First-principles data

rutile (110) TiO2/SnO2 SL, period of 3 + 1 cation planes, relaxed to zero stress / HSE06 on r2SCAN+rVV10 geometries (remark: not checked against measurements; the rutile cell can't hold a distortion that may lower it) / relative energy vs. 0.75 rutile TiO2 + 0.25 rutile SnO2: 76.2 meV per formula unit